First-principles data

Cd5STe4 in Cm by DFT-LDA => calculated widest DOS gap near the Fermi level EF 0.303 eV, calculated HOMO-LUMO energy gap ΔEHL 0.303 eV
trigonal LiRaFeF₆ in P312 by HSE => total magnetic moment per atom 0.6 μB/atom
monoclinic ordered Pd₂NiSi₃.₅Ge₀.₅ in Cm by HSE (remark: doubtful: it includes the strain energy of another functional's geometry) => Pd₂NiGe₄–Pd₂NiSi₄ mixing energy (R3̄m endmembers as reference) -0.754 meV/atom
orthorhombic SrPd₁₂ in Immm, neutral interstitial N atom, 26-atom supercell by GGA-PBEsol => density of states within about 0.4 eV of the Fermi energy 1.248 states/eV per atom